Calculations on an atomically thin sheet of MoSeTe (180°-twisted bilayer, Te-on-Mo stacking) with PBE+D3(BJ) (remark: doubtful) yield an electron affinity of 4.7 eV.
Calculations on CsRbAu2Te2 (space group P2/m) (2 + 2 superlattice) with PET-OMat-S (machine-learned potential) (remark: doubtful: it relaxed to a cell whose proportions differ from the given one's by over 8%) yield a formation energy of -0.7 eV per atom.
Calculations on Ca4P2O (space group I4/mmm) with PW91 yield a hole mass (harmonic mean over directions) of 0.523 m_e.
With PET-OMAD-S (machine-learned potential), we obtain for Au2CuPdIn3Sn (space group Pmm2) (1 + 1 superlattice) a volume of 19 Å³ per atom.
With PBEsol, we obtain for Sn2Pb2Se2TeS (space group P4/mmm) (1/1 SL) a volume of 28 Å³ per atom.
Calculations on In2IBr (space group C2/m) (2/2 SL) with PBEsol yield a mean distance from I to its 5 nearest neighbours of 3.347 Å and a mean distance from Br to its 5 nearest neighbours of 3.176 Å.
Calculations on an atomically thin sheet of GaS (gallium(II) sulfide) (180°-twisted bilayer, S-on-Ga stacking) with HSE06@PBE yield an electron affinity of 3.7 eV.
With PBE, we obtain for CoPt intermetallic (space group P4/mmm) (3/3 SL) a density of 15.68 g/cm³, a mean distance to the nearest neighbour of 2.568 Å, a lattice constant a of 2.710 Å, a lattice constant c of 10.99 Å, a mean distance from Co to its 12 nearest neighbours of 2.589 Å and a mean distance from Pt to its 12 nearest neighbours of 2.759 Å. Experimentally, CoPt (phase not stated) has a density of 15.7 g/cm³ (X-ray density).
Calculations on FeB (space group Pnma) with AM05 yield a magnetic moment of 0.6 μB per atom. Experimentally, it has a saturation moment per atom of 0.56 μB (FeB type, bulk magnetic measurements).
With PET-MAD-S 1.6 (machine-learned potential), we obtain for BiSb (bismuth antimonide) (space group P2/m) (3/3 SL) a volume of 34 Å³ per atom.
Calculations on FeMnPdNi intermetallic (space group Pmmm) with MACE-MPA-0 (machine-learned potential) yield a volume of 13 Å³ per atom.
With HSE03, we obtain for an atomically thin sheet of SnSSe (180°-twisted bilayer, S-on-Se stacking) a calculated smallest direct gap of 1.569 eV.
Calculations on titanium palladium nickel silicide (TiPd2NiSi4) (space group Pm) with MACE-MPA-0 (machine-learned potential) yield a bulk modulus of 131 GPa.
With HSE06@PBE, we obtain for an atomically thin sheet of MoTe2 (molybdenum ditelluride) (bilayer, 0° twist, Te atop Te) a calculated smallest direct gap of 1.641 eV.
Calculations on ZrTaGe2Si2 (space group C2) (1/1 SL) with PET-MAD-S 1.6 (machine-learned potential) yield a shear modulus (Hill average) of 96.34 GPa, a Young's modulus (Hill average) of 233.6 GPa, a highest zone-centre vibration of the computed cell of 370.3 cm⁻¹, a Poisson's ratio (Hill average) of 0.212, a longitudinal speed of sound in a polycrystal of 5.701 km/s and a transverse speed of sound in a polycrystal of 3.445 km/s.
With PET-OMat-S+D3(BJ) (machine-learned potential), we obtain for an atomically thin sheet of manganese bismuth telluride (MnBi2Te4) (bilayer, 0° twist, Te atop Te) a binding energy of the two layers of 0.213 J/m².